Computed values

Calculations on ordered W0.5Mo0.5O3 [P2_1, monoclinic] with DFT-PBE (remark: doubtful) yield a conduction-band effective mass of 0.50 m0. Calculations on GeSb2S4 [R-3m, rhombohedral] with optB88-vdW yield an average DOS within approximately ±0.2 eV of the Fermi level of 0.458 states/eV per atom and a relative energy vs. the R3m polymorph of 237.3 meV per atom. With LDA (VWN), we obtain for TaSn2S6 [P-3m1, trigonal] (under an applied pressure of 3 GPa) an average DOS within approximately ±0.2 eV of the Fermi level of 0.225 states/eV per atom. Calculations on Mo2AgTe4 [Fd-3m] with PET-OMat-S (machine-learned potential) yield a bulk modulus K of 43 GPa.